LAK run on Ti2TaPd3SiGe2 (Pm) (remark: doubtful: it includes the strain energy of another functional's geometry) finished: Ti2TaPd3Ge3–Ti2TaPd3Si3 mixing energy (Amm2 endmembers as reference) = -2.809 meV atom⁻¹
PBE run on Ti2TaPd3Si2Ge (Pm) (remark: doubtful: it includes the strain energy of another functional's geometry) finished: Ti2TaPd3Ge3–Ti2TaPd3Si3 mixing energy (Amm2 endmembers as reference) = -2.245 meV atom⁻¹